Calculated properties

PBE0-D3(BJ)//ωB97X-D3(BJ) predicts that the gas-phase oxidative addition Ir(Me-amd)(CO) + SiH2Cl2 → IrH(Me-amd)(SiHCl2)(CO) (Me-amd: N,N'-dimethylacetamidinate) (remark: the same calculation in ωB97M-V missed its lab check on transition metals' reaction enthalpies) has a molar reaction enthalpy ΔrH at T = 298 K of -273.9 kJ/mol.
ωB97M-V//ωB97X-D3(BJ) gives the gas-phase protolysis BBr2F + HF → BBrF2 + HBr a molar reaction enthalpy ΔrH at T = 298 K of -78.6 kJ/mol, a molar Gibbs energy change on reaction at 100 °C and a pressure of 1 bar of -79.3 kJ/mol, a molar Gibbs energy change on reaction at 200 °C and a pressure of 1 bar of -79.4 kJ/mol, a molar Gibbs energy change on reaction at 300 °C and a pressure of 1 bar of -79.3 kJ/mol and a molar Gibbs energy change on reaction at 400 °C and a pressure of 1 bar of -79.3 kJ/mol.
PBE0-D3(BJ)//ωB97X-D3(BJ) gives the gas-phase ligand exchange WH(CH3)5 + AlH3 → WH2(CH3)4 + AlH2(CH3) (remark: not checked against measurements) a molar reaction enthalpy ΔrH at T = 298 K of -55.6 kJ/mol.
PBE0-D3(BJ)//ωB97X-D3(BJ) predicts that the gas-phase addition MoO2(acac)2 + BCl3 → MoO(BCl2O)(acac)2Cl (acac: acetylacetonate) (remark: not checked against measurements) has a molar reaction enthalpy ΔrH at T = 298 K of -23.3 kJ/mol.
PBE0-D3(BJ)//ωB97X-D3(BJ) predicts that Rh(Me-amd)(CO)2(g) + O(g) → Rh(CH3NC(CH3)NCH2)(CO)2(g) + OH(g) (Me-amd: N,N'-dimethylacetamidinate) (remark: the same calculation in ωB97M-V missed its lab check on transition metals' reaction enthalpies) has a molar reaction enthalpy ΔrH at T = 298 K of -79.2 kJ/mol.
PBE0-D3(BJ)//ωB97X-D3(BJ) gives the exchange reaction Sc(CH3)2Cl(g) + Al(CH3)3(g) → Sc(CH3)3(g) + Al(CH3)2Cl(g) (remark: not checked against measurements) a molar reaction enthalpy ΔrH at T = 298 K of 66.5 kJ/mol.
PBE0-D3(BJ)//ωB97X-D3(BJ) predicts that the exchange reaction TaF5(g) + Ga(CH3)3(g) → Ta(CH3)F4(g) + Ga(CH3)2F(g) (remark: not checked against measurements) has a molar reaction enthalpy ΔrH at T = 298 K of 33.3 kJ/mol.
PBE0-D3(BJ)//ωB97X-D3(BJ) gives the gas-phase metathesis reaction Mo(N(CH3)2)4 + Si2H6 ⟶ MoH(N(CH3)2)3 + CH3N(CH3)SiH2SiH3 (remark: not checked against measurements) a molar reaction enthalpy ΔrH at T = 298 K of 36.4 kJ/mol.
PBE0-D3(BJ)//ωB97X-D3(BJ) predicts that the gas-phase oxygen transfer Pt(acac)2 + N2O → PtO(acac)2 + N2 (acac: acetylacetonate) (remark: the same calculation in ωB97M-V missed its lab check on transition metals' reaction enthalpies) has a molar reaction enthalpy ΔrH at T = 298 K of 103.9 kJ/mol.
CCSD(T)//ωB97X-D3(BJ) predicts that the homogeneous gas reaction Si(CH3)4 + CF3 → Si(CH2)(CH3)3 + CHF3 (abstraction route) has a molar reaction enthalpy ΔrH at T = 298 K of -24.3 kJ/mol.
CCSD(T)//ωB97X-D3(BJ) gives the Rh(CO)4 + HF abstraction channel of the gas-phase F + RhH(CO)4 reaction (remark: the same calculation in ωB97M-V missed its lab check on transition metals' reaction enthalpies) a molar reaction enthalpy ΔrH at T = 298 K of -273.5 kJ/mol.
CCSD(T)//ωB97X-D3(BJ) gives the gas-phase ligand exchange SiCl2(CH2CH3)2 + Zn(C2H5)2 → SiCl(CH2CH3)3 + Zn(C2H5)Cl (remark: not checked against measurements) a molar reaction enthalpy ΔrH at T = 298 K of -65.2 kJ/mol.
PW6B95-D3(BJ)//ωB97X-D3(BJ) gives the gas-phase protolysis Al(C2H5)2F + HF → Al(C2H5)F2 + C2H6 a molar reaction enthalpy ΔrH at T = 298 K of -197.4 kJ/mol.
PBE0-D3(BJ)//ωB97X-D3(BJ) predicts that the gas-phase reaction Ta(CH3)(OH)2Cl2 + H2O → Ta(OH)3Cl2 + CH4 (remark: the same calculation in ωB97M-V missed its lab check on transition metals' reaction enthalpies) has a molar reaction enthalpy ΔrH at T = 298 K of -135.2 kJ/mol.
PBE0-D3(BJ)//ωB97X-D3(BJ) predicts that the gas-phase ligand exchange HfHI3 + AlH3 → HfH2I2 + AlH2I (remark: not checked against measurements) has a molar reaction enthalpy ΔrH at T = 298 K of 47.4 kJ/mol.
CCSD(T)//ωB97X-D3(BJ) predicts that the gas-phase reaction BBr3 + (CH3)2NNH2 → BBr2NHN(CH3)2 + HBr has a molar reaction enthalpy ΔrH at T = 298 K of -72.1 kJ/mol.